When an O atom (bonded to 1 In, 1 Ga and 1 Zn; 2.84 Å from the defect) at interstitial H (charge +1; as a hydroxyl; nearest metals Ga at 2.4 Å, In at 2.5 Å, Ga at 2.7 Å, Ga at 2.8 Å and In at 3.2 Å) in amorphous In-Ga-Zn oxide (In:Ga:Zn = 2:2:1) is calculated with r²SCAN (remark: not checked against measurements; a learned potential made the glass; without the cell's charged background, about 0.2 eV higher per unit of positive charge; with the core hole its sign may differ), the initial-state O 1s binding energy relative to the average for oxygen in the defect-free film is -0.09 eV and the initial-state oxygen 1s core-electron binding energy minus that of the same atom without the defect is 0.03 eV.

We ran r²SCAN+rVV10 on the etch step (*N)2(*NH)Si(OH) + HF(g) → (*N)2SiF(OH)···*NH2 (HF adding across the Si-N back bond (to *NH)) on β-Si3N4(0001) surface with 6.0 NH2 groups and 6.0 NH groups per nm² (lateral cell size: 1.50 nm²) (remark: charges from the smooth valence density) and found that its sum of the Bader charges of the atoms from the gas phase (products adsorbed) is -0.37 e.

When a substitutional Hf impurity at the Al site in scandium aluminum nitride ScAl7N8 (space group Cm, monoclinic) (ordered alloy, Wyckoff position 2a, coordinated by 4 N at an average distance of 1.91 Å) is calculated with r²SCAN, the Bader charge of the Hf atom in charge state +1 is 2.34 e.

When the gas-phase dissociative ionization e⁻ + BiPh2 → BiPh⁺ + Ph + 2 e⁻ is calculated with r²SCAN-D4//ωB97X-D3(BJ) (remark: not checked against measurements), the thermodynamic threshold (T = 0 K) is 9.33 eV.

When the reaction MoCp2H2 → MoH(C5H5)2* + H* (MoCp2H2 = bis(cyclopentadienyl)dihydridomolybdenum) at a full inhibitor layer of acetic acid (bound by AcOH → C2H3O* + O* + ½ H2; 3.9 per nm²), less one molecule per cell, on clean (110) surface of molybdenum (1.54 nm² periodic slab model) is calculated with rev-vdW-DF2//r²SCAN+rVV10 (remark: not checked against measurements; a higher saddle may lie on the way; an unconfirmed saddle; the inhibitors move aside, over an unknown barrier), the ETS − E(separated reactants) is -0.38 eV, the reaction barrier from the adsorbed state is 0.61 eV and the transition-state energy difference between the inhibited and uninhibited surfaces (inhibited − uninhibited, each at its best site) is 2.54 eV.

When a Cu interstitial defect in baddeleyite (ZrO2) (lowest-energy structure on the migration pathway) is calculated with r²SCAN (remark: a rival form or path lies close; not checked against measurements), the defect relaxation volume in charge state +2 at EF = E_VBM is 6.8 Å3 and the relaxation volume for q = +2, EF at the CBM is 7.0 Å3.

When gaseous Pd(O2CH)⁻ (rearranged, anion of: (formato)palladium) is calculated with ωB97M-V//ωB97X-D3(BJ), the multiplicity of the electronic ground state is 1.

We ran HSE on monoclinic (P21/c) Hf0.5Zr0.5O2 with Gd on 3.12% and Ga on 3.12% of cation sites and compensating vacancies on 1.56% of O sites (fully relaxed Hf15Zr15GdGaO63 supercell, one special quasi-random structure) (remark: not checked against measurements) and found that its shortest edge length of the pseudo-cubic unit cell is 5.150 Å, its bpc (apc ≤ bpc ≤ cpc) is 5.185 Å and its longest edge of the pseudocubic cell is 5.325 Å.

When an O atom (bonded to 1 In, 1 Ga and 1 Zn; 2.96 Å from the defect) at an O vacancy (charge 0; the missing O was bonded to 2 In, 1 Ga and 1 Zn; nearest metals Ga at 1.4 Å, Zn at 1.6 Å, In at 2.5 Å, In at 2.9 Å and Ga at 3.1 Å) in amorphous InGaZnO4 of low density (5.53 g/cm³) is calculated with LAK on r²SCAN geometries (remark: such values missed their lab check; a learned potential made the glass), the C_Q (e²qQ/h) of ¹⁷O is 5.20 MHz.

We ran DD-RSH-CAM on a substitutional B impurity at the N site in Si2CN4 (space group Aea2, orthorhombic) (substitutional site 8b, coordination number 1 with C ligands, mean bond length at the site 1.21 Å) and found that its ε(+2/+1) − Ev is 2.07 eV, its Ec − ε(+2/+1) is 5.40 eV, its ε(+1/0) − Ev is 3.85 eV, its donor ionization energy (+1/0) is 3.62 eV, its acceptor ionization energy (0/-1) is 4.80 eV and its Ec − ε(0/-1) is 2.67 eV.

We ran optB88-vdW//r²SCAN+rVV10 on the reaction Hf(MeCp)2Me(OMe) → C14H19HfO* + H* (by C-H scission; Hf(MeCp)2Me(OMe) = methoxo(methyl)bis(methylcyclopentadienyl)hafnium) at a full inhibitor layer of trimethoxy(propyl)silane (bound by Si(nPr)(OMe)3 → SiC5H13O2* + CH2O* + ½ H2; 2.0 per nm²) on clean (110) surface of tungsten (1.48 nm² periodic slab model) (remark: not checked against measurements; a product has no bond to the surface, and might desorb; the reference layer relaxed to a lower form) and found that its reaction energy from the separated reactants to the adsorbed products is -0.17 eV.

We ran r²SCAN on a substitutional Pd impurity at the Al site in Ni-Al compound NiAl (space group Pm-3m, cubic) and found that its Bader charge on Pd is -0.84 e, its Pd magnetic moment is 0.0 μ_B, its Ω_rel is 2.2 Å3, its minimum Pd-Ni distance is 2.60 Å and its minimum Pd-Al distance is 2.78 Å.